First-principles data

Compound; Space group; Theory; Result
monoclinic AlGa4As3N2; C2, #5; HSE; hole effective mass (harmonic mean over directions) 0.817 mₑ
trigonal PtCsRbC2; P3m1, #156; LDA; hole effective mass (harmonic mean over directions) 0.335 mₑ
tetragonal Ca2LiAsO; P4/mmm, #123; TASK; hole effective mass (harmonic mean over directions) 0.249 mₑ
triclinic Rb2SiSe3; P-1, #2; GGA-PBEsol; "hole effective mass (harmonic mean over directions) 1.596 mₑ; Hill shear modulus 5.27 GPa; Hill Young's modulus E_H 14.08 GPa; highest Γ-point phonon frequency of the simulation cell 461.0 cm-1; Poisson's ratio ν_H in the Hill approximation 0.337; longitudinal acoustic velocity (polycrystalline average) 2.420 km/s"